Calculated properties

orthorhombic CsGaOSe (Pmm2, no. 25), at 1.5 GPa; MACE-MPA-0 (machine-learned potential); volume: 25 Å³ per atom
GaSe (gallium selenide), ultrathin sheet, on the lattice of GaTe; GGA-PBEsol; electron affinity: 4.5 eV
HfZrTi2Ge4Si4 (C2), +1.2% uniaxial strain along [100]; GGA-PBEsol; volume: 16 Å³ per atom
trigonal ordered Hg$_{0.5}$Zn$_{0.5}$Se$_{0.5}$Te$_{0.5}$ (P3m1, no. 156), +3% biaxial strain in the (11-20) plane; GGA-PBEsol; lowest optical phonon at the zone centre (negative if imaginary): 31.37 cm⁻¹